OH-terminated amorphous SiO2 (4.1 OH nm⁻²), reaction O-H* + Hf(NO3)4 → O-Hf(NO3)3* + HNO3 at a full inhibitor layer of acetic acid (bound by AcOH + OH* → C2H3O2* + H2O; 3.4 per nm²), less one molecule per cell,, 1.45 nm² cell, gas at 10 Pa; transition-state theory on r²SCAN+rVV10 (remark: not checked against measurements; one patch of a glass that a learned potential made; the slab has a lower form; with estimated vibrations); log10(k_des/s⁻¹) of the gaseous product at 250 °C: 12.5; base-10 logarithm of the reactive sticking coefficient, 250 °C: -1.4
OH-terminated amorphous Al2O3 (7.2 OH nm⁻²), reaction C3H7Cl2OSi* + H* → C3H8Cl2OSi at a full inhibitor layer of trichloro(propyl)silane (bound by Si(nPr)Cl3 + H* → SiC3H7Cl2* + HCl; 2.7 per nm²), 1.11 nm² cell; transition-state theory on r²SCAN+rVV10 (remark: this method missed its lab check on layers' densities and losses; one patch of a glass that a learned potential made; the slab has a lower form); log10(k_des/s⁻¹) of the gaseous product at 250 °C: 9.3